hexagonal SiO2 (P6_222)
functional: DFT (LDA)
relative energy vs. the C2221 polymorph: 2.39 meV/atom